Computed values

1. pristine wurtzite ZnO(10-10), surface Zn atom (bonded to 3 O, and to N of the adsorbate; 0.1 Å above the adsorbate-free surface's top heavy atom; one of 2 alike) beside the adsorbed product of the step SiH2(NEt2)2 → SiH2(NEt2)* + NEt2*, adsorbed at an areal density of 0.75/nm²: r2SCAN+rVV10 (remark: the product may have lower forms) smallest bonded Zn–O distance 1.93 Å, longest Zn-O bond distance 2.02 Å, zinc–nitrogen bond distance to the adsorbate 2.08 Å
2. amorphous InGaZnO4 with 6.9 OH per nm², surface Zn atom (bonded to 4 O; 2.5 Å below the adsorbate-free surface's top heavy atom) beside the adsorbed product of the step O-In(acac)2* + H2O → O-In(OH)(acac)* + Hacac (earlier: In(acac)3 binds at O-H and loses acac as Hacac), coverage 0.86 per nm²: r2SCAN+rVV10 (remark: one small patch, and a learned potential made the glass; the surface is metastable, as it has a lower form; the product may have lower forms) smallest bonded Zn–O distance 1.89 Å, longest Zn-O bond distance 2.02 Å